Simulation summary

| crystal | symmetry | functional | NN Bi–Bi separation [Å] | minimum barium–bismuth bond distance d_min [Å] |
|---|---|---|---|---|
| BaBi intermetallic | #12 | r2SCAN+rVV10 | 3.05 | 3.55 |